Simulation summary

We ran HSE06 hybrid DFT on In$_{3}$GaSb$_{2}$As$_{2}$ in Amm2 and found that its mean electron effective mass is 0.03 m_e.
We ran r2SCAN+SOC on Zn$_{3}$STe$_{2}$ in Imm2 and found that its mean electron effective mass is 0.14 m_e.
We ran MS1 on CaSn2Te3 in Immm and found that its mean electron effective mass is 0.11 m_e.
When SnGe$_{2}$SiSeS$_{7}$ in P1 is calculated with DFT (PBEsol), the mean electron effective mass is 0.65 m_e.
We ran mBEEF on MgBe$_{2}$Te$_{3}$ in Cc and found that its mean electron effective mass is 0.39 m_e.
We ran DFT-LDA on Mn2SeSO8 in #38 and found that its mean electron effective mass is 1.27 m_e.
We ran OFR2 on Mg3SnSTeSe2 in Cm and found that its mean electron effective mass is 0.35 m_e.
When Al$_{5}$As$_{2}$Sb$_{3}$ in Cm is calculated with vdW-DF2, the mean electron effective mass is 0.10 m_e.